Simulation summary

Lu2MgNi9 (space group R3m) by r2SCAN => mass density 9.46 g/cm3, signed distance to the hull of all other phases (positive above) -1 meV atom⁻¹, atomisation energy per atom 4.69 eV/atom, density of states at the Fermi energy 0.68 per eV per atom
SrLaBi (space group I4/mmm) by r2SCAN+rVV10 => mean atomic volume 36.1 Å3/atom